First-principles data

r2SCAN gives Rh2Sb (space group Pnma, No. 62) an imaginary part of the dielectric constant due to interband transitions at 3 eV of 13 and an imaginary part of the dielectric constant due to interband transitions at 5 eV of 8.3.
r2SCAN gives MgPd2Al2 (space group P4/mbm, No. 127) an imaginary part of the dielectric constant due to interband transitions at 3 eV of 11 and an imaginary part of the dielectric constant due to interband transitions at 5 eV of 5.7.
r2SCAN predicts that La2Pt4AgAl3 (space group P-4m2) has an imaginary part of the dielectric constant due to interband transitions at 0.5 eV of 90, an imaginary part of the dielectric constant due to interband transitions at 0.75 eV of 56, an imaginary part of the dielectric constant due to interband transitions at 1 eV of 35, an imaginary part of the dielectric constant due to interband transitions at 1.25 eV of 25, an imaginary part of the dielectric constant due to interband transitions at 1.5 eV of 17 and an imaginary part of the dielectric constant due to interband transitions at 2 eV of 13.
r2SCAN predicts that LaPd5Ga7 (space group Imm2) has an imaginary part of the dielectric constant due to interband transitions at 3 eV of 12 and an imaginary part of the dielectric constant due to interband transitions at 5 eV of 8.7.
r2SCAN predicts that Y6Mg23 (space group Fm-3m) has an imaginary part of the dielectric constant due to interband transitions at 0.5 eV of 108, an imaginary part of the dielectric constant due to interband transitions at 0.75 eV of 90, an imaginary part of the dielectric constant due to interband transitions at 1 eV of 58, an imaginary part of the dielectric constant due to interband transitions at 1.25 eV of 40, an imaginary part of the dielectric constant due to interband transitions at 1.5 eV of 27 and an imaginary part of the dielectric constant due to interband transitions at 2 eV of 21.
r2SCAN predicts that Ca3Pd7Cu2 (space group R-3m) has an imaginary part of the dielectric constant due to interband transitions at 3 eV of 10 and an imaginary part of the dielectric constant due to interband transitions at 5 eV of 4.7.
r2SCAN gives MgHf2Al3 (space group P63/mmc) an imaginary part of the dielectric constant due to interband transitions at 0.5 eV of 54, an imaginary part of the dielectric constant due to interband transitions at 0.75 eV of 36, an imaginary part of the dielectric constant due to interband transitions at 1 eV of 29, an imaginary part of the dielectric constant due to interband transitions at 1.25 eV of 29, an imaginary part of the dielectric constant due to interband transitions at 1.5 eV of 29 and an imaginary part of the dielectric constant due to interband transitions at 2 eV of 27.
r2SCAN predicts that ZnAl (space group Cm, No. 8) has an imaginary part of the dielectric constant due to interband transitions at 3 eV of 9.9 and an imaginary part of the dielectric constant due to interband transitions at 5 eV of 1.5.
r2SCAN gives Nb3SiB (space group Cmcm) an imaginary part of the dielectric constant due to interband transitions at 0.5 eV of 56, an imaginary part of the dielectric constant due to interband transitions at 0.75 eV of 44, an imaginary part of the dielectric constant due to interband transitions at 1 eV of 42, an imaginary part of the dielectric constant due to interband transitions at 1.25 eV of 34, an imaginary part of the dielectric constant due to interband transitions at 1.5 eV of 27 and an imaginary part of the dielectric constant due to interband transitions at 2 eV of 21.
r2SCAN predicts that Y3Cu2Sn4 (space group C2/m, No. 12) has an imaginary part of the dielectric constant due to interband transitions at 3 eV of 18 and an imaginary part of the dielectric constant due to interband transitions at 5 eV of 8.4.
r2SCAN predicts that W2Pd3Pt4 (space group C2/m, No. 12) has an imaginary part of the dielectric constant due to interband transitions at 3 eV of 33 and an imaginary part of the dielectric constant due to interband transitions at 5 eV of 7.8.
r2SCAN gives Ta4VMo5 (space group P4/mmm, No. 123) an imaginary part of the dielectric constant due to interband transitions at 0.5 eV of 48, an imaginary part of the dielectric constant due to interband transitions at 0.75 eV of 32, an imaginary part of the dielectric constant due to interband transitions at 1 eV of 28, an imaginary part of the dielectric constant due to interband transitions at 1.25 eV of 28, an imaginary part of the dielectric constant due to interband transitions at 1.5 eV of 23 and an imaginary part of the dielectric constant due to interband transitions at 2 eV of 17.
r2SCAN gives La2Pd3ZnP4 (space group P-4m2, No. 115) an imaginary part of the dielectric constant due to interband transitions at 0.5 eV of 65, an imaginary part of the dielectric constant due to interband transitions at 0.75 eV of 39, an imaginary part of the dielectric constant due to interband transitions at 1 eV of 25, an imaginary part of the dielectric constant due to interband transitions at 1.25 eV of 15, an imaginary part of the dielectric constant due to interband transitions at 1.5 eV of 13 and an imaginary part of the dielectric constant due to interband transitions at 2 eV of 13.
r2SCAN predicts that CaZn3Al2 (space group Cmcm, No. 63) has an imaginary part of the dielectric constant due to interband transitions at 0.5 eV of 34, an imaginary part of the dielectric constant due to interband transitions at 0.75 eV of 38, an imaginary part of the dielectric constant due to interband transitions at 1 eV of 36, an imaginary part of the dielectric constant due to interband transitions at 1.25 eV of 39, an imaginary part of the dielectric constant due to interband transitions at 1.5 eV of 48 and an imaginary part of the dielectric constant due to interband transitions at 2 eV of 42.
r2SCAN gives LaPd3Ga2 (space group P6/mmm, No. 191) an imaginary part of the dielectric constant due to interband transitions at 0.5 eV of 38, an imaginary part of the dielectric constant due to interband transitions at 0.75 eV of 26, an imaginary part of the dielectric constant due to interband transitions at 1 eV of 22, an imaginary part of the dielectric constant due to interband transitions at 1.25 eV of 24, an imaginary part of the dielectric constant due to interband transitions at 1.5 eV of 22 and an imaginary part of the dielectric constant due to interband transitions at 2 eV of 14.
r2SCAN gives ZrNiPdAl (space group P-3m1, No. 164) an imaginary part of the dielectric constant due to interband transitions at 3 eV of 18 and an imaginary part of the dielectric constant due to interband transitions at 5 eV of 9.1.